Calculated properties

## AlEt3 adsorbed on bare monoclinic HfO2(-111), coverage 0.76 per nm², intact
ωB97M-V//r2SCAN+rVV10 results
remark: not checked against measurements; counts from the monomer, though the vapour can be largely dimers
adsorption energy (negative if bound): -2.79 eV

## RuCp2 adsorbed on dried amorphous SiO2, with strained, exposed Si and 1.4 free OH per nm², coverage 0.69 per nm², intact
CCSD(T)-corrected RPA+rSE//r2SCAN+rVV10 results
remark: not checked against measurements; the cluster correction is less sure than usual; one small patch, and a learned potential made the glass; the surface is metastable, as it has a lower form
adsorption energy (negative if bound): -0.70 eV

## atomic Cl adsorbed on Si(111), with one Cl on each top Si atom, coverage 0.87 per nm²
r2SCAN+rVV10 results
remark: not checked against measurements; a bond of the surface opens
adsorption energy (negative if bound): -0.43 eV
adsorption energy with respect to 1/2 Cl2(g): 0.88 eV

## O2 on acac-precovered Ru(0001) (2.5 acac/nm²), 1.59 nm² cell, acac: acetylacetonate
r2SCAN+rVV10//rev-vdW-DF2 results
remark: the same calculation in rev-vdW-DF2 missed its lab check on clean surfaces; an adsorbed state may be short-lived
adsorption energy E_ads (negative = bound): -2.65 eV

## AlH(CH3)Cl on the Al-terminated (100) surface of RuAl
RPBE//rev-vdW-DF2 results
remark: the same calculation in rev-vdW-DF2 missed its lab check
adsorption energy E_ads (negative = bound): -1.61 eV
E_form using solid Al and CH4, HCl and H2 gases as references: -1.60 eV

## phenol adsorbed on a free monolayer of MoS2, coverage 0.72 per nm², intact
rev-vdW-DF2//r2SCAN+rVV10 results
remark: not checked against measurements
adsorption energy (negative if bound): -0.55 eV

## F(ads) on Mo(321) predosed with B to 23.4 atoms per nm², 1.11 nm² cell
r2SCAN+rVV10//rev-vdW-DF2 results
remark: the same calculation in rev-vdW-DF2 missed its lab check on clean surfaces; the surface itself rearranges; the layer rearranges into a lower form than its reference
adsorption energy E_ads (negative = bound): -4.75 eV
change in adsorbate binding energy from the clean surface (positive = weakened, negative = strengthened): 1.05 eV

## HCl/fluorinated α-Al2O3(0001) (15.3 bridging F nm⁻²), coverage 0.73 per nm², intact
HSE06-D3//r2SCAN+rVV10 results
remark: not checked against measurements
adsorption energy (negative if bound): -0.18 eV

## Si(nPr)(OMe)3 adsorbed on 4H-SiC(0001), with one OH on each top Si atom, coverage 0.56 per nm², intact
HSE06-D3//r2SCAN+rVV10 results
remark: not checked against measurements; an idealized termination
adsorption energy (negative if bound): -0.77 eV

## SiH4 adsorbed on GaN(0001), with H on three in four of the top Ga atoms, coverage 0.95 per nm², intact
r2SCAN+rVV10 results
remark: not checked against measurements; the slab has an unscreened polarization field
adsorption energy (negative if bound): -0.62 eV

## ZrCp(NMe2)3 adsorbed on β-Si3N4(0001) with 6.0 F and 6.0 NH per nm², coverage 0.67 per nm², intact
r2SCAN+rVV10 results
remark: not checked against measurements
adsorption energy (negative if bound): -0.73 eV

## AlCl3 on Si0.5Ge0.5(100) with Si–OH and Ge–H on every dimer, arranged on alternate sides of the row, coverage 0.82 per nm², intact
HSE06-D3//r2SCAN+rVV10 results
remark: not checked against measurements; one random arrangement of the alloy; counts from the monomer, though the vapour can be largely dimers
adsorption energy (negative if bound): -1.99 eV

## Al(CH3CH(CH2)CH3)2Cl adsorbed on the Al/Co-terminated CoAl(110) surface
rev-vdW-DF2 results
remark: this method missed its lab check; some starts fell apart, so it may be short-lived
adsorption energy E_ads (negative = bound): -2.08 eV
E_form using solid Al and CH4, HCl and H2 gases as references: 1.93 eV

## AlMe2Cl adsorbed on the bare Pt(111) surface, coverage 0.94 per nm², intact
r2SCAN+rVV10 results
remark: this method missed its lab check; partly dissociated, with a bond stretched by over 18%; counts from the monomer, though the vapour can be largely dimers
adsorption energy (negative if bound): -2.72 eV

## adsorbed WCl5 on rutile TiO2(110) after chlorination to 2.6 terminal plus 2.6 bridging Cl per nm², coverage 0.87 per nm², intact
RPBE-D3//r2SCAN+rVV10 results
remark: not checked against measurements; the gap nearly closes, so it's sensitive to the cell and method; depends on the slab's thickness
adsorption energy (negative if bound): -0.89 eV

## HCl adsorbed on Si-terminated CoSi2(111) precovered with 2.0 Co(Cp) per nm², 1.49 nm² cell
rev-vdW-DF2 results
remark: this method missed its lab check on clean surfaces
adsorption energy E_ads (negative = bound): -0.61 eV